Computed values

DFT-r2SCAN gives Na5WO4N (space group Cmc21) a maximum polar LO phonon wavenumber of 971 cm-1.
HSE06 with spin–orbit coupling predicts that free holes in BaBi₂O₅ (space group Cmcm, #63) has a thermopower at room temperature for a doping level of 1e+18 cm⁻³ of -5 uV/K, a thermopower at room temperature for a doping level of 1e+19 cm⁻³ of 29 uV/K, a thermopower at room temperature for a doping level of 1e+20 cm⁻³ of 101 uV/K and a thermopower at room temperature for a doping level of 1e+21 cm⁻³ of 42 uV/K.